Computed values

Y3Pd2Si3 (space group Cmcm), r2SCAN structure, axes a < b < c
functional: DFT-r2SCAN
mean Fermi velocity: 4.43 ×10⁵ m/s

amorphous In-Ga-Zn oxide (In:Ga:Zn = 3:1:2), O atom (bonded to 1 In, 1 Ga and 2 Zn at 1.88 to 2.35 Å), defect-free, quenched sample 7
functional: LAK on r2SCAN geometries
remark: such values missed their lab check; a learned potential made the glass
quadrupole coupling C_Q of ¹⁷O: 3.00 MHz

dissociation of adsorbed CH2NH2 into CH2NH* and H* on Si-terminated CoSi2(111)
functional: RPBE//rev-vdW-DF2
remark: not checked against measurements
reaction energy (each species adsorbed separately): -0.28 eV

EtSH adsorbed on 4H-SiC(0001), with one H on each top Si atom, associative (non-dissociative) adsorption at 1.02 nm⁻²
functional: r2SCAN+rVV10
net Bader charge on the adsorbate: -0.01 e
vacuum level shift on adsorption: 0.19 eV

Sc-doped layered hexagonal GaN (12.5% of cation sites, layers held flat), zero stress, one Ga42Sc6N48 special quasirandom structure (SQS)
functional: DFT (LDA)
lattice constant a: 3.334 Å
lattice constant c: 4.588 Å

gaseous Ta(NEt2)2, name: bis(diethylamido)tantalum
functional: ωB97M-V//ωB97X-D3(BJ)
remark: not checked against measurements; a ground state's spin is unsure; spin-contaminated
adiabatic ionization energy (the cation is rearranged): 5.51 eV

tetragonal (P42/nmc) Hf0.5Zr0.5O2 with Si on 6.25% of the cation sites, clamped to the polar phase's (111) plane at +3% biaxial strain, in its own lowest orientation, one quasi-random Hf15Zr15Si2O64 cell
functional: r2SCAN+rVV10
remark: the tetragonal cell is distorted, and is tetragonal only on average
mean Bader charge of Si: 3.31 e
mean Bader charge of Hf: 2.73 e
mean Bader charge of Zr: 2.70 e
mean Bader charge of O: -1.38 e

Be,O-codoped wurtzite Al0.67Sc0.33N with 4.17% of the cation sites occupied by Be and 4.17% of the anion sites by O, unstressed single-domain crystal, disorder represented by a single Al30Sc16Be2N46O2 quasirandom cell
functional: DFT-HSE06
remark: not checked against measurements
piezoelectric constant e33: 2.60 C/m²
piezoelectric constant e31: -0.66 C/m²
piezoelectric constant e15: -0.22 C/m²
piezoelectric constant e31,f of a clamped film: -2.29 C/m²

rhodium cluster (n = 4) on a bare RuAl(110) substrate, adsorbed without reacting with the surface
functional: r2SCAN+rVV10
remark: this method missed its lab check; a larger cell may hold a lower, longer shape; the slab's magnetism may be an artefact
energy of the heaped or upright form less the flat-lying form: 1.60 eV

gas-phase dissociative ionization e⁻ + AlCl3(PMe3) → AlCl3 + PMe3⁺ + 2 e⁻
functional: ωB97M-V//ωB97X-D3(BJ)
remark: not checked against measurements
thermochemical threshold energy at 0 K: 9.32 eV

an extra Ru atom in amorphous Zn2SiO4, charge 0, mean over cells' lowest sites
functional: DFT-r2SCAN
remark: a learned potential made the glass
Bader charge of Ru: 0.52 e
net spin moment: 0 μB

Ga(OH)2(H2O)–AsH2 + H3O⁺(aq) (Ga–As acid hydrolysis, GaAs cluster model), extra explicit H2O: 3, etchant: 1 mol/L, reaction type: hydrolysis
functional: DLPNO-CCSD(T)/CBS//B3LYP-D4 plus ωB97M-V/SMD solvation
remark: this method missed its lab check; the change with temperature is unreliable; the metal has fewer neighbors than in many solids, so may react far more easily than its film; the metal may hold too few waters; ωB97M-V's barriers on metals are below measured ones
log10 of the Eyring rate per bond in s⁻¹ (80 °C, 1 mol/L of etchant): 0.4
log10 of the Eyring rate per bond in s⁻¹ (160 °C, 1 mol/L of etchant): 0.7

wurtzite zinc(II) oxide, H_{O} defect, charge state +1
functional: DFT-r2SCAN
distance from H to Zn (the 3 nearest Zn): 1.93 Å
distance from H to Zn (the 4th nearest Zn): 2.46 Å

Σ11 (77-1)/(-5-57)[1-10] asymmetric tilt grain boundary in diamond-cubic Ge
functional: DFT-HSE06
remark: not checked against measurements; a lower structure may exist; may depend on the cell's size
grain boundary energy: 0.523 J/m²

oxygen vacancy in amorphous mixed In–Zn oxide, metal ratio In:Zn = 1:5, sample #6, 150 atoms
functional: HISS
remark: a learned potential made the glass; not checked against measurements; corrected for the glass's own relaxation
transition level below conduction band (+2/0, between each charge's most stable site): 0.05 eV

one V atom on suspended graphene containing a single C vacancy, at the saddle point for penetration through the sheet
functional: r2SCAN+rVV10
distance from the sheet's mid-plane: 0.26 Å
Bader charge of V: 1.48 e
Hirshfeld moment of V: 0.94 μB
net spin moment: 1 μB
shortest V-C distance: 1.79 Å
deformation energy of the sheet: 2.76 eV

amorphous Si4O5N2 network, reaction Si-O + H2O → Si-OH + H-O of one molecule with one Si-O bond, transition state for one representative 1.61 Å bond, attacked Si coordinated to 3 O and 1 N, leaving O coordinated to 2 Si at 149° to that bond
functional: r2SCAN+rVV10
remark: a learned potential made the glass
Bader charge of the attacked Si: 3.22 e
Bader charge of the leaving O: -1.53 e
Bader charge of the molecule's O: -1.39 e
Bader charge of the transferred H: 0.68 e

amorphous phase of In-Ga-Zn-O with 5:1:6 cation stoichiometry, In atom (neighbours O at 2.09, 2.19, 2.26 and 2.30 Å; nearest metal Zn at 2.90 Å; 1.79 Å from the defect) with the most spin in its sphere at an O vacancy holding one H (charge 0; as H on metal; the missing O was bonded to 2 In and 2 Zn; nearest metals In at 1.8 Å, In at 2.0 Å, In at 2.5 Å, Zn at 2.5 Å and Zn at 2.8 Å)
functional: LAK on r2SCAN geometries
remark: not checked against measurements; a learned potential made the glass; it may ionize in a larger cell; the isotropic part lacks core polarization; this form is never the stable one in HSE06
isotropic ¹¹⁵In hyperfine coupling: 2630 MHz
principal ¹¹⁵In hyperfine value (smallest in size): 2557 MHz
principal ¹¹⁵In hyperfine value (middle in size): 2564 MHz
principal ¹¹⁵In hyperfine value (largest in size): 2770 MHz

β-gallium(III) oxide (space group C2/m), N_{i} defect, in the energetically most favorable arrangement on its migration route
functional: DFT-HSE06
remark: a rival form or path lies close; not checked against measurements
lowest principal value of the elastic dipole (positive if it expands the crystal) (charge +3, Fermi level at the valence band top): 6.7 eV
middle principal value of the elastic dipole (positive if it expands the crystal) (charge +3, Fermi level at the valence band top): 11.4 eV
highest principal value of the elastic dipole (positive if it expands the crystal) (charge +3, Fermi level at the valence band top): 22.9 eV

unsaturated bond on a Ge atom bonded to three other Ge atoms, close to the interface of Al2O3 on Ge(001), 0.7 Å into the Ge from interface 1, the upper (001) face of Ge against Al2O3, total charge +1, reaction: Ge-H → bare Ge + H in a nearby bond
functional: HISS
remark: one path at one site in one model; the bonds that change differ from those named; an end point may not be fully relaxed; the path dips below its start; not checked against measurements
energy of the initial state relative to the neutral passivated site alone and a hole at the valence edge of Ge: 0.36 eV

clean GaN(10-10), band of the antisymmetric Ga-N stretch of NH bonded to three Ga (mixed with the skeletal bend at NH bonded to three Ga; 2 modes per cell) at the reacting site after the step H2O(g) → OH* + H* (at two bonded surface atoms (bare Ga and bare N)), lateral cell size 1.3 nm²
functional: rev-vdW-DF2
remark: not checked against measurements; the product may have lower forms; less sure, as it couples to atoms that were held
infrared intensity (per cell, field normal to the surface): 0.5 km/mol

H at an interstitial site in amorphous In-Ga-Zn oxide (In:Ga:Zn = 4:1:1 at. ratio), Fermi level at the conduction band edge, relative to ½H2
functional: HISS
remark: a learned potential made the glass; not checked against measurements
standard deviation over samples of the formation energy at the most stable site (charge +1): 0.30 eV
standard deviation over samples of the formation energy at the most stable site (charge -1, counting only the hydride at -1): 0.20 eV

Cu(111) with an adatom, added Cu atom (originally bonded to 3 Cu) carrying 1 Br and 1 PMe3, 1.37 nm² cell
functional: r2SCAN+rVV10
Bader charge of the Cu atom: 0.22 e
total Bader charge of the ligands: -0.25 e
outward displacement of the Cu atom: 0.10 Å
length of the Cu atom's shortest bond to the surface: 2.40 Å
number of the Cu atom's remaining bonds to the surface: 3

isolated system of one neutral selenium atom and one neutral platinum atom, putative electronic ground state
functional: scalar-relativistic r2SCAN
energy of the next electron configuration found above the lowest (0.35 Å apart): 0.05 eV
energy of the next electron configuration found above the lowest (1 Å apart): 0.64 eV
energy of the next electron configuration found above the lowest (1.1 Å apart): 0.95 eV
energy of the next electron configuration found above the lowest (1.2 Å apart): 0.95 eV
energy of the next electron configuration found above the lowest (1.3 Å apart): 0.95 eV
energy of the next electron configuration found above the lowest (1.4 Å apart): 0.95 eV

amorphous phase of In-Ga-Zn-O with 5:1:3 cation stoichiometry, In atom (bonded to 6 O at 2.05 to 2.56 Å), quenched structure 2, no defects
functional: r2SCAN with semicore states
remark: such values missed their lab check, which had only other elements; a learned potential made the glass
quadrupole coupling C_Q of ¹¹⁵In: -213 MHz

single Ru adatom on Co(0001) with 0.25 ML Cu substituted into the top layer
functional: transition-state theory on RPBE
remark: not checked against measurements; the added element's arrangement is assumed
rate per path of hopping in the easiest direction (25 °C): 100 s⁻¹
rate per path of hopping in the easiest direction (100 °C): 12000 s⁻¹
rate per path of hopping in the easiest direction (250 °C): 2.6e+06 s⁻¹
rate per path of hopping in the easiest direction (400 °C): 5.3e+07 s⁻¹

gaseous Si(vinyl)Cl⁺, doublet, cation of: chloro(vinyl)silicon
functional: ωB97X-D3(BJ)
zero-point energy: 1.204 eV
lowest harmonic wavenumber: 86 cm-1
highest harmonic wavenumber: 3252 cm-1

Ru (0001), bare, reaction RuCpEt(CO)2 → Ru(C5H5)Et(CO)* + CO* (RuCpEt(CO)2 = dicarbonyl(cyclopentadienyl)(ethyl)ruthenium) at a full inhibitor layer of (dimethylamino)trimethylsilane (bound by SiMe3(NMe2) → SiC5H14N* + ½ H2; 1.9 per nm²), less one molecule per cell,, 1.57 nm² supercell, gas pressure 10 Pa
functional: transition-state theory on rev-vdW-DF2//r2SCAN+rVV10
remark: not checked against measurements; with estimated vibrations
Arrhenius activation energy of the reaction from the adsorbed state (250 °C): 0.59 eV
log10 of the rate constant of the reaction from the adsorbed state in s⁻¹ (250 °C): 7.4
log10 of the reverse rate constant in s⁻¹ (250 °C): 6.8
log10 of the forward rate per site in s⁻¹, ignoring the reverse reaction (250 °C): 4.2

the aqueous conversion of [WO2(C2H4NO2)(C2H5NO2)(OH)] (distorted octahedral, singlet, ligand bound by 1 amine N and 2 carboxyl O, protonated at amine N) to [WO2(C2H4NO2)(C2H5NO2)(OH)(H2O)] (octahedral, singlet, ligand bound by 2 carboxyl O, protonated at amine N), balanced by liquid water; ligand, in any protonation state: glycinate
functional: PBE0-D3(BJ)/SMD//B3LYP-D4 with no outer waters
remark: not checked against measurements
standard Gibbs energy change at 25 °C: 31.8 kJ/mol

diamond cubic silicon, Sb_{Si}-Te_{Si}, charge +1, atom: Sb with 3 Si at 2.55 Å and 1 Te at 3.27 Å, part of the defect
functional: r2SCAN ΔSCF
remark: such values missed their lab check, which had only other elements; one k-point can split like atoms by about 0.3 eV
core-level Sb 3d binding-energy shift (relative to Sb on Si's site at charge +1): -0.90 eV
initial-state part of the Sb 3d shift (relative to Sb on Si's site at charge +1): -0.88 eV
final-state (screening) part of the Sb 3d shift (relative to Sb on Si's site at charge +1): -0.02 eV

amorphous In2O3, O atom (bonded to 4 In; 3.39 Å from the defect) at interstitial H (charge +1; as a hydroxyl; nearest metals In at 2.7 Å, In at 2.8 Å, In at 3.1 Å, In at 3.2 Å and In at 3.2 Å)
functional: DFT-r2SCAN
remark: such values missed their lab check; a learned potential made the glass; includes a lasting rearrangement of the glass
quadrupole coupling C_Q of ¹⁷O: 2.88 MHz
field-gradient asymmetry η: 0.12

gas-phase reaction CF3C(O)CCOH → OHCCCO + CF3
functional: a collision-limit estimate on ωB97M(2)//PBE0-D3(BJ) with Lindemann falloff
remark: not checked against measurements
log10 of an upper bound on the rate constant in s⁻¹ (300 °C, in 100 Pa of N2): -8.9